formula; symmetry; system; functional; remark; mean electron effective mass [electron masses]; measured
tetragonal Sr2ZrSnO6; No. 87; under biaxial strain of +0.75% in the (001) plane; PBEsol; -; 0.51; -
rock-salt caesium fluoride; No. 225; -; PBE+D3; -; 0.42; -
orthorhombic Pb3ZrSn2O9; No. 35; -; PBE; -; 0.50; -
MoSeTe; P-3m1; -2.4% biaxial strain in the (0001) plane; rev-vdW-DF2; -; 0.51; -
trigonal Zn3S2Se; No. 156; under biaxial strain of -2.4% in the (11-20) plane; LDA; -; 0.13; -
β-zinc pyrovanadate; -; under biaxial strain of +1% in the (010) plane; PBE+U; -; 1.36; -
Sc2In2AlN5; R3m; -1.5% uniaxial strain along [0001]; PBEsol; -; 0.41; -
orthorhombic K3B2Ta2NbO12; No. 38; -; PBEsol; -; 0.58; -
tetragonal Sn2ZnO3; No. 99; -; rev-vdW-DF2; -; 0.92; -
W2Mo2Se3Te5; P3m1; -2% uniaxial strain along [0001]; LDA; -; 0.46; -
orthorhombic MgCdGa2Al2O8; No. 44; uniaxial strain ε = +1% along [100]; MS2; -; 0.28; -
monoclinic Lu2TaNbO8; No. 3; under biaxial strain of +2.4% in the (010) plane; PBE; -; 4.34; -
monoclinic K2Na2H4SeS3; No. 8; -; r²SCAN; -; 0.37; -
rhombohedral Ge3Si11; No. 160; uniaxial strain ε = +0.5% along [0001]; PBEsol; doubtful: the gap is so narrow that the bands may be inverted; 0.27; -
Mg3HgSTe3; Pmm2; -0.5% uniaxial strain along [100]; PBEsol; -; 0.15; -
orthorhombic AlBN2; No. 38; -; r²SCAN; -; 0.45; -
ScCl3; R-3; +4.5% biaxial strain in the (0001) plane, other dimensions held; PBE+D3(BJ); doubtful; 6.29; -
hexagonal WSSe; No. 187; under biaxial strain of -3% in the (0001) plane; PBE+D3(BJ); -; 0.39; -
monoclinic MgCd2ZnTe4; No. 8; +4.5% shear deformation between [100] and [010]; PBEsol; -; 0.09; -
monoclinic silicon(IV) oxide (SiO2); No. 15; (001) plane strained biaxially by -2.25%, remaining dimensions unchanged; PBE+D3; -; 0.52; SiO2 (amorphous): electron mass 0.5 m_e (film, tunnelling effective mass, thermally grown thin oxide, Fowler-Nordheim tunnelling)
orthorhombic YSc2In2N5; No. 71; (001) plane strained biaxially by +1.6%, remaining dimensions unchanged; PBE; -; 0.14; -
tetragonal CaPbZr2O6; No. 121; using the SrPbZr2O6 cell parameters; r²SCAN; -; 0.49; -
cubic cesium thallium trichloride (CsTlCl3); No. 225; +2% strain along the [110] axis, no transverse cell relaxation; PBEsol; -; 0.26; -
CaSrTi2O6; P4/mmm; at 1.5 GPa; PBEsol; -; 0.52; -
tetragonal GaAl2SbAs2; No. 119; -; r2SCAN+D3(BJ); -; 0.19; -
monoclinic InGa4Sb5; No. 8; -; r²SCAN; doubtful: the gap is so narrow that the bands may be inverted; 0.02; -
gallium monotelluride (GaTe); -; two-dimensional (2D) nanosheet, strained -1% along both in-plane axes; LDA; -; 0.27; -
tetragonal BaSrHf2O6; No. 123; -; PBE; -; 0.46; -
orthorhombic niobia (Nb2O5); No. 25; -; PBE; -; 0.58; Nb2O5 (phase not stated): electron mass 3 m_e (density-of-states)
trigonal Zn2SSe; No. 156; (0001) plane strained biaxially by +3%, remaining dimensions unchanged; AM05; -; 0.13; -
HfGeSi4N8; Pm; -2.4% biaxial strain in the (001) plane; PBEsol; doubtful; 1.28; -
rhombohedral CsAuF2; No. 166; -; LDA; doubtful: it relaxed to a cell whose proportions differ from the given one's by over 8%; 0.47; -